compound  symmetry  functional  result
GaS  R-3m  a photodiode's simulation (drift-diffusion, with HSE06's gap and AMSET on r²SCAN's bands)  η × f_3dB 0.00 GHz
2H-WSe2  -  a photodiode's simulation (drift-diffusion, with HSE06's gap and carriers and r²SCAN+rVV10's spectrum)  η × f_3dB 0.00 GHz
PtTeCl2  P-1  a photodiode's simulation (drift-diffusion, with HSE06's gap and carriers and r²SCAN+rVV10's spectrum)  η × f_3dB 0.00 GHz
irarsite (IrAsS)  P2_13  a photodiode's simulation (drift-diffusion, with HSE06's gap and AMSET on r²SCAN's bands)  η × f_3dB 0.00 GHz; quantum efficiency under 670 nm illumination 0.00 %
AgAsS2  R-3  a photodiode's simulation (drift-diffusion, with HSE06's gap and AMSET on r²SCAN's bands)  η × f_3dB 0.00 GHz
HgAsP  R3m  a photodiode's simulation (drift-diffusion, with HSE06's gap and carriers and r²SCAN+rVV10's spectrum)  η × f_3dB 0.00 GHz
Cs2Na2B10O17  C2/c  a photodiode's simulation (drift-diffusion, with HSE06's gap and AMSET on r²SCAN's bands)  η × f_3dB 0.00 GHz; quantum efficiency under 193 nm illumination 0.00 %
Ag2WSe4  I-42m  a photodiode's simulation (drift-diffusion, with HSE06's gap and carriers and r²SCAN+rVV10's spectrum)  η × f_3dB 0.00 GHz
ilmenite-type TlSbO3  -  a photodiode's simulation (drift-diffusion, with HSE06's gap and carriers and r²SCAN+rVV10's spectrum)  η × f_3dB 0.00 GHz
SrLuCuS3  Cmcm  a photodiode's simulation (drift-diffusion, with HSE06's gap and AMSET on r²SCAN's bands)  η × f_3dB 0.00 GHz
KSbSe2  P-1  a photodiode's simulation (drift-diffusion, with HSE06's gap and AMSET on r²SCAN's bands)  η × f_3dB 0.00 GHz; quantum efficiency under 780 nm illumination 0.00 %
LiSrLaF6  P3  a photodiode's simulation (drift-diffusion, with HSE06's gap and AMSET on r²SCAN's bands)  η × f_3dB 0.00 GHz; quantum efficiency under 193 nm illumination 0.00 %
rhombohedral Al4C3  -  a photodiode's simulation (drift-diffusion, with HSE06's gap and AMSET on r²SCAN's bands)  η × f_3dB 0.00 GHz; quantum efficiency under 670 nm illumination 0.00 %
CaSnO3  R-3  a photodiode's simulation (drift-diffusion, with HSE06's gap and AMSET on r²SCAN's bands)  η × f_3dB 0.00 GHz
InTeCl  P2_1/c  a photodiode's simulation (drift-diffusion, with HSE06's gap and AMSET on r²SCAN's bands)  η × f_3dB 0.00 GHz; quantum efficiency under 670 nm illumination 0.00 %
Ag5Hg4P8Cl5  C2/m  a photodiode's simulation (drift-diffusion, with HSE06's gap and carriers and r²SCAN+rVV10's spectrum)  η × f_3dB 0.00 GHz
thortveitite (Sc2Si2O7)  C2/m  a photodiode's simulation (drift-diffusion, with HSE06's gap and AMSET on r²SCAN's bands)  η × f_3dB 0.00 GHz; quantum efficiency under 193 nm illumination 0.00 %
Ra2Mg(BO3)2  R-3m  a photodiode's simulation (drift-diffusion, with HSE06's gap and AMSET on r²SCAN's bands)  η × f_3dB 0.00 GHz; quantum efficiency under 213 nm illumination 0.00 %
chalcopyrite LiInTe2  I-42d  a photodiode's simulation (drift-diffusion, with HSE06's gap and AMSET on r²SCAN's bands)  η × f_3dB 0.00 GHz; quantum efficiency under 670 nm illumination 0.00 %
Ag2Ga2TeS3  C2  a photodiode's simulation (drift-diffusion, with HSE06's gap and carriers and r²SCAN+rVV10's spectrum)  η × f_3dB 0.00 GHz
antifluorite Be2C  -  a photodiode's simulation (drift-diffusion, with HSE06's gap and AMSET on r²SCAN's bands)  η × f_3dB 0.00 GHz; quantum efficiency under 670 nm illumination 0.00 %
rhombohedral YOF  R-3m  a photodiode's simulation (drift-diffusion, with HSE06's gap and AMSET on r²SCAN's bands)  η × f_3dB 0.00 GHz; quantum efficiency under 193 nm illumination 0.00 %
δ-RbPbI3  -  a photodiode's simulation (drift-diffusion, with HSE06's gap and AMSET on r²SCAN's bands)  η × f_3dB 0.00 GHz; quantum efficiency under 670 nm illumination 0.00 %